Computed values

amorphous InGaZnO4 with a low mass density of 4.75 g cm⁻³, Ga atom (bonded to 4 O at 1.78 to 1.86 Å), melt-quench model no. 1, without defects by LAK on r2SCAN geometries (remark: such values missed their lab check; a learned potential made the glass; the sign means little, as η is near 1) => quadrupole coupling C_Q of ⁷¹Ga -13.6 MHz